Calculated properties

When ScTiN$_{2}$ (R$\bar{3}$m) is calculated with r2SCAN, the resistivity at 300 K of a square wire 8 nm wide in r2SCAN is 28.8 μΩ cm.
We ran r²SCAN+rVV10 on La$_{3}$Tl$_{5}$ (Cmcm) and found that its density is 10.10 g/cm³, its energy above competing phases is -43 meV/atom, its cohesive energy is 3.62 eV/atom and its states at Fermi level is 0.59 per eV per atom.
When Na$_{2}$LiAuTe$_{2}$ (C2/c) is calculated with r²SCAN+rVV10, the magnetic moment is 0.00 μB/atom.
When NaAg$_{2}$PS$_{4}$ (I$\bar{4}$2m) is calculated with r2SCAN, the formation energy is -0.53 eV/atom.